Compound; Symmetry; Functional; Remark; Result; lab value
C15H13N3OS2; P-1; hybrid DFT (HSE06); -; "calculated min. direct gap 4.12 eV; calculated SOC-corrected band gap 4.07 eV"; -
Ag2Cr3TaS8; #10; hybrid DFT (HSE06); -; "calculated min. direct gap 1.38 eV; calculated SOC-corrected band gap 1.35 eV"; -
Cs3VBr6; #167; hybrid DFT (HSE06); -; calculated min. direct gap 2.89 eV; -
CaMnOSe; #62; hybrid DFT (HSE06); -; calculated min. direct gap 3.24 eV; -
C15H15NO; #4; r2SCAN+rVV10; -; calculated min. direct gap 4.57 eV; -
holmium oxide (Ho2O3); #206; hybrid DFT (HSE06); 4f levels left out; calculated min. direct gap 5.55 eV; band gap 5.42 eV
LiErF4; #88; hybrid DFT (HSE06); 4f levels left out; calculated min. direct gap 10.30 eV; -
Rb3CoO4; #44; r2SCAN+U; -; calculated min. direct gap 1.61 eV; -